Task: estimate the r²SCAN+rVV10 result for one N2 molecule on free-standing single-layer graphene with one O-substituted nanopore (six C atoms of one ring removed, 6 edge C → O) (at the saddle point for passage through the sheet).
Answer: pore dilation (average lateral displacement of the closest sheet atoms away from the guest species) 0.01 Å, maximum displacement d_max of any atom in the sheet 0.01 Å, sheet distortion energy ΔE_dist 0.01 eV and total magnetization 0.00 μB

Q: What does r²SCAN+rVV10 give for one NO molecule on a defect-free, unsupported hexagonal SiO2 bilayer membrane (in its well within the opening)?
A: The pore dilation (average lateral displacement of the closest sheet atoms away from the guest species) is 0.01 Å, the maximum displacement d_max of any atom in the sheet is 0.05 Å and the total magnetization is 1 μB.

Task: estimate the r²SCAN+rVV10 result for an isolated Cl2 molecule on a freestanding monolayer of hexagonal BN with a four-atom nanopore (one nitrogen atom and its three neighbors missing) whose 6 rim atoms are replaced by oxygen (in its well within the opening).
Answer: pore dilation (average lateral displacement of the closest sheet atoms away from the guest species) 0.06 Å, maximum displacement d_max of any atom in the sheet 0.50 Å and total magnetization 0.00 μB